Simulation summary

r²SCAN, Reuss's bound at 300 K gives Mg₂Pd₅ (No. 12) a Reuss bulk modulus KR at 300 K (r2SCAN) of 126.8 GPa. r²SCAN+rVV10, Reuss's bound at 300 K predicts that orthorhombic magnesium germanium nitride (No. 33) has a Reuss bulk modulus KR at 300 K (r2SCAN) of 159.3 GPa. r²SCAN, Reuss's bound at 300 K gives ScAlCO (No. 186) a Reuss bulk modulus KR at 300 K (r2SCAN) of 178.6 GPa. r²SCAN, Reuss's bound at 300 K gives ZnCN₂ (zinc cyanamide) (No. 122) a Reuss bulk modulus KR at 300 K (r2SCAN) of 57.9 GPa. r²SCAN, Reuss's bound at 300 K gives La₃AlO₆ (No. 36) a Reuss bulk modulus KR at 300 K (r2SCAN) of 117.2 GPa. r²SCAN, Reuss's bound at 300 K predicts that monoclinic AlNbO4 (C2/m) has a Reuss bulk modulus KR at 300 K (r2SCAN) of 187.2 GPa.